First-principles data

L10 FeNi in P4/mmm
functional: DFT (r2SCAN)
remark: doubtful: it includes the strain energy of another functional's geometry
ΔH_mix from the Fm-3m end members Fe and Ni: -471.6 meV/atom

L12 Fe3Ni
functional: DFT (LDA)
remark: doubtful: it includes the strain energy of another functional's geometry
ΔH_mix from the Fm-3m end members Fe and Ni: 132.2 meV/atom